Computed values

| formula | symmetry | case | functional | remark | result |
|---|---|---|---|---|---|
| PrTlMo₂O₈ | No. 126 | W_Mo center, 1 in every 4 substituted | LDA+U+SOC | doubtful: the cells may be in different spin or electronic states, so their differences needn't come from the stated change | net spin magnetic moment per cell 3.865 Bohr magnetons; max. abs. orbital moment on a single atom 2.050 Bohr magnetons |
| Hf₃GeO₈ | No. 121 | In_Hf center (8-fold site), 1 in every 12 substituted | PBEsol | doubtful | net spin magnetic moment per cell 0.235 Bohr magnetons; largest on-site spin moment 0.015 Bohr magnetons |
| ZnAl₂Se₄ (zinc aluminum selenide) | No. 111 | Ga_Zn center, 1 in every 8 substituted | WC | doubtful | net spin magnetic moment per cell 0.500 Bohr magnetons; largest on-site spin moment 0.107 Bohr magnetons |
| PdPt3S4 | P42/m | P substituting for S, 1 in 16 | PBEsol | doubtful | net spin magnetic moment per cell 0.209 Bohr magnetons; largest on-site spin moment 0.039 Bohr magnetons |
| CsRbAg₂ZrTe₄ | No. 3 | P_Te center (site 1 of 2), 1 in every 16 substituted | r2SCAN | - | net spin magnetic moment per cell 1 Bohr magnetons; largest on-site spin moment 0.328 Bohr magnetons |
| La₃YO₆ | No. 187 | V_O⁰ center, supercell of 30 atoms | r2SCAN+D3(BJ) | doubtful: the moment doesn't fit the electron count, so bands are partly filled on this k-mesh | net spin magnetic moment per cell 0.926 Bohr magnetons; largest on-site spin moment 0.045 Bohr magnetons |
| NiWO₄ (nickel tungsten oxide) | No. 13 | As_W center, As doping level: 25% | ωB97X | not the ground state | net spin magnetic moment per cell 7 Bohr magnetons; largest on-site spin moment 1.715 Bohr magnetons |
| kesterite CZGeS | No. 82 | Rh_Cu center (site 1 of 2), 1 in every 10 substituted | r2SCAN | - | net spin magnetic moment per cell 2 Bohr magnetons; largest on-site spin moment 1.158 Bohr magnetons |
| Ag₂CuAlSe₄ | No. 82 | Co_Cu center, 1 in every 4 substituted | PBEsol | doubtful | net spin magnetic moment per cell 1.325 Bohr magnetons |
| ZnTe (zinc telluride) | No. 181 | Cr_Zn center, 1 in every 12 substituted | r2SCAN | - | net spin magnetic moment per cell 4 Bohr magnetons; largest on-site spin moment 3.859 Bohr magnetons |
| UCoO₄ | No. 74 | Fe_Co center, 1 in every 4 substituted | LDA+U | - | net spin magnetic moment per cell 13 Bohr magnetons; largest on-site spin moment 3.200 Bohr magnetons |
| tetragonal bismuth(III) oxybromide | - | V_Br⁰ center, supercell of 24 atoms | LDA | doubtful | net spin magnetic moment per cell 0.320 Bohr magnetons; largest on-site spin moment 0.015 Bohr magnetons |
| Ta₃Nb₂CrC₆ | No. 156 | Ni_Cr center, 1 in every 4 substituted | r2SCAN+rVV10 | doubtful | net spin magnetic moment per cell 8.234 Bohr magnetons |
| BaSr₃O₄ | No. 221 | Br_O center (next to 2 Ba and 4 Sr), 1 in every 16 substituted | r2SCAN+rVV10 | doubtful: the moment doesn't fit the electron count, so bands are partly filled on this k-mesh | net spin magnetic moment per cell 0.694 Bohr magnetons; largest on-site spin moment 0.016 Bohr magnetons |
| cotunnite hafnium(IV) oxide | - | Cu_Hf center, 1 in every 16 substituted | r2SCAN+D3(BJ)-ATM | doubtful | net spin magnetic moment per cell 1 Bohr magnetons; largest on-site spin moment 0.926 Bohr magnetons |
| MgHgZn₂Se₄ | No. 121 | Cu_Zn center, 1 in every 8 substituted | PBEsol | doubtful | net spin magnetic moment per cell 0.281 Bohr magnetons; largest on-site spin moment 0.082 Bohr magnetons |
| TaTe₃ | No. 11 | V_Te⁰ center (site 5 of 6), supercell of 32 atoms | r2SCAN+D3(BJ)-ATM | doubtful: the moment doesn't fit the electron count, so bands are partly filled on this k-mesh | net spin magnetic moment per cell 1.176 Bohr magnetons; largest on-site spin moment 0.304 Bohr magnetons |
| NiSeO₃ (nickel(II) selenite) | No. 62 | V_Ni⁰ center, supercell of 40 atoms | optPBE-vdW | not the ground state | net spin magnetic moment per cell 12 Bohr magnetons; largest on-site spin moment 1.583 Bohr magnetons |
| Sr₅Cu₂O₈ | No. 139 | V_Sr⁰ center (site 1 of 2), supercell of 45 atoms | OFR2 | doubtful: the moment doesn't fit the electron count, so bands are partly filled on this k-mesh | net spin magnetic moment per cell 1.812 Bohr magnetons; largest on-site spin moment 0.089 Bohr magnetons |
| Li₂BaTiO₄ | No. 121 | Ti_Li⁰ center, supercell of 32 atoms | DD-r2SCANH | - | net spin magnetic moment per cell 1 Bohr magnetons |
| Sn₃S₅Se | - | Bi_S center (site 2 of 2) in a sheet, 1 in every 20 substituted | HSE06 | - | net spin magnetic moment per cell 1 Bohr magnetons; largest on-site spin moment 0.280 Bohr magnetons |
| Lu2Si2O7 | C2/m | Au substituting for Si, 1 in 6 | r2SCAN | - | net spin magnetic moment per cell 1 Bohr magnetons; largest on-site spin moment 0.480 Bohr magnetons |
| chalcopyrite magnesium silicon arsenide | No. 122 | Sn_As center, Sn doping level: 12.5% | WC | doubtful: the moment doesn't fit the electron count, so bands are partly filled on this k-mesh | net spin magnetic moment per cell 0.883 Bohr magnetons; largest on-site spin moment 0.381 Bohr magnetons |
| Ca₃SbBr₃ | No. 221 | V_Br⁰ center, supercell of 28 atoms | r2SCAN | - | net spin magnetic moment per cell 1 Bohr magnetons; largest on-site spin moment 0.048 Bohr magnetons |
| fergusonite yttrium orthoniobate | No. 15 | Re_Y center, 1 in every 8 substituted | BLYP | - | net spin magnetic moment per cell 2 Bohr magnetons; largest on-site spin moment 1.671 Bohr magnetons |
| SrCoGe₂ | No. 166 | V_Ge⁰ center, supercell of 32 atoms | r2SCAN | doubtful | net spin magnetic moment per cell 7.591 Bohr magnetons |
| open-framework elemental silicon (Si24) | - | Na_Si center (site 2 of 3), 1 in every 36 substituted | r2SCAN | - | net spin magnetic moment per cell 1 Bohr magnetons; largest on-site spin moment 0.238 Bohr magnetons |
| CsAgO | No. 139 | Cuᵢ⁰ center, supercell of 36 atoms | r2SCAN | - | net spin magnetic moment per cell 1 Bohr magnetons; largest on-site spin moment 0.187 Bohr magnetons |
| NaFeSO₄F | No. 2 | H_O center (site 4 of 4), 1 in every 16 substituted | r2SCAN+rVV10 | - | net spin magnetic moment per cell 1 Bohr magnetons; largest on-site spin moment 3.489 Bohr magnetons |
| CaF₂ (calcium difluoride) | No. 189 | V_F⁰ center (4-fold site), supercell of 54 atoms | AK13 | - | net spin magnetic moment per cell 0.999 Bohr magnetons; largest on-site spin moment 0.068 Bohr magnetons |
| La₂W₂O₉ | No. 2 | Hf_La center (site 2 of 2), 1 in every 4 substituted | SOGGA | - | net spin magnetic moment per cell 0.999 Bohr magnetons; largest on-site spin moment 0.489 Bohr magnetons |
| Sr2AlNbO6 | Fm-3m | Fe substituting for Nb, 1 in 4 | PBEsol+SOC | - | net spin magnetic moment per cell 2.998 Bohr magnetons; largest on-site spin moment 2.278 Bohr magnetons; max. abs. orbital moment on a single atom 0.003 Bohr magnetons |